Crystal	Symmetry	Case	Method	Remark	Result
SrHfO3	Cmcm	Ba_Sr (8-fold site), 1/8 substitution	r2SCAN+SOC	-	substitution energy E_sub 0.12 eV
Sc3CoAl5	Amm2	Ir_Co, 1/4 substitution	optPBE-vdW	-	substitution energy E_sub -1.26 eV
CsCuSe4	P212121	neutral V_Cs, cell size N_atoms = 48	r²SCAN	-	computed HOMO-LUMO energy gap ΔEHL 0.000 eV
Sr2Zn3InAl4	P-4m2	neutral V_Al (site 3 of 3), 30-atom cell, chemical potentials of the pure elements	PET-OMat-S (machine-learned potential)	-	defect formation enthalpy ΔHf 0.47 eV
(100) Si4CGe3 surface	I-42m	5.2 Å slab	HSE	-	work function Φ 4.59 eV
HfZrPt12Ag2	I4/mmm	-	SCAN+rVV10	-	density of states N(E) averaged over approximately EF ± 0.4 eV 0.720 states/eV per atom
TiIr2Ga	P4/mmm	Hf_Ti, 1/8 substitution	r²SCAN	-	density of states N(E) averaged over approximately EF ± 0.4 eV 0.413 states/eV per atom
Hf2Zr2TaS10	P-3m1	neutral V_S (site 5 of 5), cell size N_atoms = 45	HSE06+D3(BJ)	-	density of states N(E) averaged over approximately EF ± 0.4 eV 0.308 states/eV per atom
Y2Ni4ZnAs3	P-4m2	neutral Ni vacancy (site 1 of 3), 30-atom cell	GGA-PBEsol	-	density of states N(E) averaged over approximately EF ± 0.4 eV 0.531 states/eV per atom
(11-20) AlSnS2 surface	R-3m	6.9 Å slab	SCAN+rVV10	doubtful: it includes the strain energy of another functional's geometry	γ_surf 0.46 J/m²
Ta3TiV4Si4	I4mm	-	PET-MAD-S 1.6 (machine-learned potential)	-	heat of formation -0.67 eV/atom
Sn4GeS5Se5	-	freestanding sheet	GGA-PBEsol	-	computed widest gap in the density of states around EF 0.597 eV; computed HOMO-LUMO energy gap ΔEHL 0.597 eV